Simulation summary

ZnRh2O4 in Fd-3m, (111) surface; r²SCAN; surface energy σ 1.75 J/m²
calcium gallium carbide (Ca<sub>3</sub>Ga<sub>4</sub>C<sub>6</sub>) in #191, spin-orbit: if heavy; phonons alone in r2SCAN, at 300 K; ρ<sub>ph</sub>(300 K) 15.62 micro-ohm cm; electron λ<sub>mfp</sub> (300 K, r2SCAN, any SOC correction applied) 17.4 nm
Heusler Co<sub>2</sub>TiSn; r²SCAN; volumetric mass density 8.50 g/cm3; energy relative to competing phases -68 meV atom⁻¹; crystal binding energy relative to isolated atoms 4.72 eV per atom; electronic DOS g(E<sub>F</sub>) 0.21 per eV per atom; vs experiment: density 8.49 g/cm³ (AlCu2Mn type, X-ray density)
magnesium mercury sulfide (MgHgS<sub>2</sub>) in #115; HSE06; heat of formation -0.91 eV per atom
V2WO8 in Pmmn; r2SCAN+U; calculated band-gap energy 1.76 eV
nickel iron oxide (Ni<sub>2</sub>FeO<sub>4</sub>) in #74; r²SCAN; atomic volume 10.0 Å³/atom
HfGeO4 in I41/a; r2SCAN+rVV10; volumetric mass density 8.50 g/cm3; energy relative to competing phases -21 meV atom⁻¹; crystal binding energy relative to isolated atoms 6.59 eV per atom
PbGeTe<sub>2</sub> in #160; r2SCAN+rVV10 (remark: without LO-TO splitting); ω<sub>max</sub>(Γ) 146 cm⁻¹
neodymium molybdenum oxide (Nd<sub>2</sub>MoO<sub>6</sub>) in #15, temperature: 300; r²SCAN; maximum directional lattice thermal conductivity at room temperature from the Boltzmann transport equation with r2SCAN 3.06 W m⁻¹ K⁻¹; κ<sub>L</sub> (avg., isotopically pure, 300 K, r2SCAN-BTE) 2.67 W m⁻¹ K⁻¹; τ<sub>4ph</sub>⁻¹/τ<sub>tot</sub>⁻¹ for heat-carrying modes (r2SCAN-BTE, T = 300 K) 5.8 %; r2SCAN BTE mean free path Λ<sub>50</sub> at 50% thermal conductivity accumulation at room temperature 25.3 nm; phononic thermal conductivity κ<sub>ph</sub> parallel to the crystallographic a axis at room temperature from the BTE at the r2SCAN level 2.78 W m⁻¹ K⁻¹; r2SCAN lattice thermal conductivity κ<sub>L</sub> in the b direction at room temperature from the phonon Boltzmann equation 2.31 W m⁻¹ K⁻¹
Y<sub>5</sub>Pt<sub>2</sub>In<sub>4</sub> intermetallic in #55; r²SCAN; modulus of rigidity 40 GPa; Young's modulus E 102 GPa
tungsten boride (WB) in #187, (11-20)-oriented surface; r²SCAN; surface energy σ 1.58 J/m²
Cd2Ge2As3P in C2, (101) surface; r2SCAN+rVV10; valence band maximum below the vacuum level 5.19 eV
cobalt aluminum selenide (CoAlSe<sub>3</sub>) in #160; r2SCAN+rVV10; magnetic moment per atom 0.00 μB per atom
K<sub>3</sub>LiGeO<sub>4</sub> in #61; r²SCAN; modulus of rigidity 18 GPa; Young's modulus E 47 GPa
α-Ti<sub>3</sub>SiC<sub>2</sub>; phonons alone in r2SCAN, at 300 K; mean free path of conduction electrons at room temperature with the r2SCAN meta-GGA 9.0 nm
scandium sulfide (Sc<sub>2</sub>S<sub>3</sub>) in #71, temperature: 300; r²SCAN; c-axis κ<sub>lat</sub> at room temperature from first-principles Boltzmann transport (r²SCAN) 11.26 W m⁻¹ K⁻¹
Sc4O3N in R-3m, no spin; r²SCAN; heat of formation -2.93 eV per atom
yttrium zirconium nitride (Y<sub>2</sub>Zr<sub>2</sub>N<sub>3</sub>) in #12; r²SCAN; heat of formation -1.67 eV per atom
lithium zirconium nitride (Li<sub>2</sub>Zr<sub>5</sub>N<sub>7</sub>) in #12; r²SCAN; r2SCAN resistivity of a square wire of width 8 nm at room temperature 92.4 micro-ohm cm
Bi<sub>5</sub>Sb<sub>3</sub>C<sub>6</sub>H<sub>12</sub>Te<sub>10</sub>Cl<sub>4</sub> in #1; rev-vdW-DF2; volumetric mass density 5.34 g/cm3
Na4Ca(CN2)3 in Im-3m; r²SCAN; modulus of rigidity 36 GPa; Young's modulus E 93 GPa
Ni3Zn in Pm-3m; r²SCAN; modulus of rigidity 77 GPa; Young's modulus E 203 GPa
palladium copper hydride (Pd<sub>3</sub>CuH<sub>4</sub>) in #55; r²SCAN; modulus of rigidity 22 GPa; Young's modulus E 61 GPa
hafnium titanium telluride (Hf<sub>2</sub>TiTe<sub>2</sub>) in #139; r2SCAN+D4; heat of formation -0.70 eV per atom